DFT results

Task: estimate the r²SCAN+rVV10 with HSE06 band edges result for tetragonal AlGaAs2 (100) [zincblende (110)] contacted by hexagonal Cr2AlC (10-10) (remark: this method failed a lab check: a barrier's change between two metals on one substrate).
Answer: Schottky barrier Φ_n 0.61 eV and Schottky barrier Φ_p 1.14 eV

Q: What does r²SCAN+rVV10 with HSE06 band edges give for orthorhombic AlInN2 (010) [wurtzite (10-10)] contacted by hexagonal LaZn5 (10-10) (remark: this method failed a lab check: a barrier's change between two metals on one substrate)?
A: The Schottky barrier Φ_n is 0.70 eV and the Schottky barrier Φ_p is 1.81 eV.